DFT results

formula	space group	case	theory	remark	electronic DOS in a window of about ±0.2 eV centered on the Fermi energy [states/eV per atom]
CePdGa6	P4/mmm	-2% (100) biaxial strain	DFT-r2SCAN	doubtful: the average over energy may be far from the value at the Fermi level itself, and can even change the other way	0.646
V4CN3	Pm-3m	-	DFT-r2SCAN	-	0.765